Crystal & Symmetry & Case & Functional & (001) out-of-plane strain [%] \\
\hline
CsGaRe$_{2}$O$_{6}$ & P4/mmm, #123 & -1% biaxial strain in the (001) plane & DFT-PBEsol & 0.383 \\